gaseous Ru(O)H (name: hydridooxoruthenium) was studied in ωB97M-V//ωB97X-D3(BJ), where its ground-state 2S + 1 value equals 4.